binary-encounter-Bethe (BEB) theory on Hartree-Fock orbitals with an ωB97M-V threshold gives gaseous SiH(OMe)3 (name: trimethoxysilane) (remark: this method missed its lab check) a maximum total electron ionization cross section σ_max of 15.2 Å².
r²SCAN gives an In atom (bonded to 6 O; 3.33 Å from the defect) at an O vacancy holding one H (charge +1; as H on metal; the missing O was bonded to 1 In, 1 Ga and 2 Zn; nearest metals Zn at 1.9 Å, Zn at 2.0 Å, Ga at 2.1 Å, In at 2.4 Å and In at 3.3 Å) in non-crystalline In–Ga–Zn oxide with [In]:[Ga]:[Zn] = 2:3:1 (remark: not checked against measurements; a learned potential made the glass; without the cell's charged background, about 0.2 eV higher per unit of positive charge; with the core hole its sign may differ) an initial-state indium 1s core-electron binding energy minus its mean value in the film without defects of -0.25 eV and an initial-state ΔBE(In 1s) vs. the same atom without the defect of -0.36 eV.
rev-vdW-DF2 predicts that dissociation of adsorbed Ru(acac)3 into Ru(CH3C(O)CHC(CH2)O)(acac)2* and H* over Ru(10-15) at a precoverage of 8.9 H atoms per nm² (1.69 nm² cell, acac: acetylacetonate) has a C-H bond length in the transition state (breaking bond) of 1.42 Å, a modulus of the imaginary harmonic frequency of the transition structure on a rigid slab of 631 cm⁻¹, a Bader charge on the adsorbate in the transition state (net) of -1.27 e and a ZPE(TS) − ZPE(reactant state) of -0.11 eV.
rev-vdW-DF2 predicts that SiH3SiH2SiH2 adsorbed on Si-terminated NbSi2(10-12) precovered with 16.9 Nb per nm² (1.53 nm² cell) (remark: this method missed its lab check on clean surfaces; the surface itself rearranges; the layer rearranges into a lower form than its reference; an adsorbed state may be short-lived; the layer is metastable) has a formation energy relative to SiH4(g) and H2(g) of -3.99 eV.
ωB97X-D3(BJ) predicts that an intermediate of the gas-phase ligand exchange Sc(Me-amd)Cp2 + AlCl3 → ScCp2Cl + Al(Me-amd)Cl2 (singlet, with both the old and the new bonds; Me-amd: N,N'-dimethylacetamidinate) has a distance between the Al and N atoms that become bonded in the reaction of 1.86 Å and a Mayer bond order of the new Al–N bond made by the reaction of 0.86.
HSE06 ΔSCF predicts that an In atom (bonded to 5 O at 2.11 to 2.38 Å; 4.4 Å from the defect's centre; 0.7 Å into the amorphous Al2O3 from the interface) at an O vacancy with added H (charge +3; 3.4 Å into the amorphous Al2O3 from the interface) in a stack of amorphous Al2O3 film on amorphous InGaZnO4 (remark: atoms' shifts narrowly missed their lab check; one small model of the interface; includes a wider rearrangement of the stack; atoms move off their sites; the passivant doesn't stay bonded at the defect) has an In 3d CLS vs. the same atom with the defect absent of 0.78 eV.
RPBE//rev-vdW-DF2 gives the reaction H2* + Cl* → HCl* + H* on Al-terminated γ-TiAl(110) precovered with 11.0 Cl per nm² (supercell area of 1.37 nm²) (remark: the layer has a lower arrangement that the search missed; the barrier may be too high, as the path starts above the reactants' lowest state; the surface itself rearranges; the layer rearranges into a lower form than its reference; may include a further rebuilding of the surface; the layer is metastable) a transition-state energy relative to that on the clean surface, both referenced to the gas phase of 1.82 eV.
r2SCAN+rVV10 gives the band of the Hf-N stretch of N bonded to two C and Hf (mixed with the rock of CH3 bonded to C; rock of CH3 bonded to N; the higher in wavenumber of 2 such; 2 modes per cell) at the reacting site after the step N-H* + Hf(NEtMe)4 → N-Hf(NEtMe)3* + HNEtMe on NH2/H-terminated Si(100)-(2×1) (one of each per dimer, all NH2 on the same side of the dimer row) (1.2 nm² surface cell) (remark: not checked against measurements; the product may have lower forms) an infrared intensity I_⊥ (per cell, field perpendicular to the surface plane) of 3.5 km/mol.
r²SCAN gives La migration by the vacancy mechanism in Ni2Si [Pnma] (on Ni's site, paired with a vacancy of Ni, axes b < a < c, rich limits set by the pure elements or spontaneous vacancies, ignoring other compounds) (remark: this method missed its lab check; the whole cell distorts, so it may depend on the cell's size; diffusion in real samples may be far faster) an E_a for diffusion, equilibrium c_v, Ni-rich of 1.74 eV and an E_a for diffusion, equilibrium c_v, Si-rich of 0.95 eV.
PBEsol at r2SCAN's lattice gives Fe on Ga's site next to Mg on Ga's site in wurtzite GaN [P63mc] (charge 0, Cs symmetry, local vibrational mode: the 3rd highest of 3, in a phonon gap) (remark: its lab check passed, but had no case like this) a harmonic wavenumber of 351 cm⁻¹.
optB88-vdW//rev-vdW-DF2 predicts that the reaction Mo(NH2)Cp2* + H* → Mo(NH2)(Cp)* + CpH* on Mo/N-terminated β-Mo2N(001) (remark: the same calculation in rev-vdW-DF2 missed its lab check; an adsorbate's ring lies on the surface, and has nearly left its metal; only an estimate, as no saddle converged) has a reaction barrier referenced to the separately adsorbed reactants of 1.75 eV.
RPBE//rev-vdW-DF2 predicts that the reaction cyclo[CH(CH3)CH2N(CH3)2SiO]* → SiOCH(CH2N(CH3)2)(CH3)* on Ni(111) (remark: not checked against measurements) has a reaction energy for separately adsorbed reactants and products of 0.59 eV.
GGA-PBEsol gives the band of the symmetric Si-C stretch of CH3 bonded to Si (one mode per cell) at the reacting site after the step S-H* + SiMe3(NMe2) → S-SiMe3* + HNMe2 on zincblende ZnS(110) surface with one H2S adsorbed per surface Zn atom and 1/3 of the molecules dissociated to SH + H (1.2 nm² surface cell) (remark: the product may have lower forms) a harmonic wavenumber of 618 cm⁻¹.
r²SCAN gives a Zn atom (bonded to 4 O; 2.35 Å from the defect) at interstitial H (charge -1; as a hydroxyl; nearest metals Zn at 2.3 Å, Zn at 2.5 Å, Ga at 2.6 Å, Ga at 2.6 Å and Zn at 2.7 Å) in amorphous In-Ga-Zn oxide (In:Ga:Zn = 1:3:6) (remark: such values missed their lab check; a learned potential made the glass; it may ionize in a larger cell; metals trap two of the electrons, and in HSE06 such forms are almost never as stable as charge +1) a ⁶⁷Zn NQCC (C_Q) of 26.7 MHz and an asymmetry parameter of the nuclear quadrupole interaction of 0.27.
PBEsol on r2SCAN geometries predicts that Al-site Pd (PdAl) in Ru2Al3 [#139] (lowest-energy inequivalent site) (remark: not checked against measurements) has a solution energy of Pd relative to bulk Pd and bulk Al of 1.53 eV.
HISS predicts that Sn-site Mn (MnSn) in rutile SnO2 (M_tot = 4 μ_B at q = +1, M_tot = 3 μ_B at q = 0) (remark: this method missed its lab check) has an ε(0/+1) − E_v of 0.93 eV and an E_c − ε(0/+1) of 3.13 eV.
r2SCAN+rVV10//rev-vdW-DF2 gives the reaction OH* → H* + O* on Al-terminated D023-ZrAl3(110) (remark: not checked against measurements) a reaction energy for separately adsorbed reactants and products of -0.44 eV.
r2SCAN+rVV10 predicts that rutile TiO2 with 2 Y for Ti and 1 O vacancy in 8 formula units (lowest arrangement found, (110) film clamped to the lattice of IrO2, space group Cm) (remark: not checked against measurements; the rutile cell may be better seen as another phase, as it has trigonal-prismatic sites; the rutile cell is partly reconstructed; for one orientation of the dopants; the film keeps a shear from its dopants' order) has a basal-parameter misfit strain imposed on the film plane (+ tensile, − compressive) of -5.57 % and an in-plane epitaxial strain applied through c (positive for tension) of 0.77 %.
GGA-PBEsol gives Cl_Ni at the Si-terminated NiSi2(111)/Si-terminated 3C-SiC(111) coincidence interface (one solute per 1.13 nm² of interface, lattice-matched at 9:13 surface cells with a 13.9° twist, mismatch strain of 2.9% and 2.9% taken up by SiC) (remark: not checked against measurements; an idealized interface, with no sites tried inside the SiC; the solute relaxes over 1 Å off that site) an energy of the solute at its most stable segregation site minus that on a substitutional site in bulk NiSi2 of -2.23 eV.
r2SCAN+rVV10 predicts that the band of the bend of OH bonded to Ru (one mode per cell) at the reacting site after the step O-Ru(C5H5)* + H2O + H2O → O-Ru(OH)* + CpH + H2O (earlier: RuCp2 binds at O-H and loses Cp as CpH) on hydroxylated (101) face of α-cristobalite SiO2 with 4.9 OH nm⁻² present as single silanols (1.6 nm² surface cell) (remark: not checked against measurements; the product may have lower forms) has an infrared intensity I_⊥ (per cell, field perpendicular to the surface plane) of 8.4 km/mol.
PBEsol ΔSCF on r2SCAN+rVV10 geometries predicts that an N atom (bonded to 2 C and Ta, and to Al of the surface; one of 2 alike) of intact adsorbed Ta(NtBu)(NEt2)3 on bare α-Al2O3 (0001) substrate (coverage = 0.73/nm2) (remark: its lab check passed, but had no case like this; partly dissociated, with a bond stretched by over 18%) has a binding energy E_b of the nitrogen 1s level with respect to the vacuum level of the surface without adsorbates (calibrated to one measured line) of 403.27 eV.
RPBE on rescaled rev-vdW-DF2 geometries predicts that Ta substituted for a single top-layer N atom at the (100) face of TiN (tantalum relaxes away from the ideal site) (remark: the same calculation in rev-vdW-DF2 missed its lab check on pure metals) has a defect formation energy of substitutional Ta at N site, referenced to elemental solid Ta and gaseous NH3 minus 3/2 H2 of 5.16 eV and an impurity segregation energy, E(this site) − E(same site type 4.3 Å deep) of -5.29 eV.
HSE gives V_O near the Al2O3/InP(001) interface (In-terminated InP) (0.1 Å into the amorphous Al2O3 from interface 1, the upper cation-terminated (001) face of InP against Al2O3, at a site bonded to 1 Al + 2 In) (remark: one site in one model) a total spin magnetic moment (q = +1) of 1 μ_B, a shortest Al–In separation across the vacancy, charge state +1 of 3.18 Å and a maximum Hirshfeld spin moment on a single atom (In), charge state +1 of 0.28 μ_B.
LDA predicts that antipolar orthorhombic (Pbca) ZrO2 with N on 1.56% of the anion sites and Cl on 1.56% of the anion sites (Zr32O62NCl supercell, cell shape and volume relaxed to zero stress) (remark: not checked against measurements) has an energy referenced to the polar Pca21 structure of -13.8 meV per formula unit.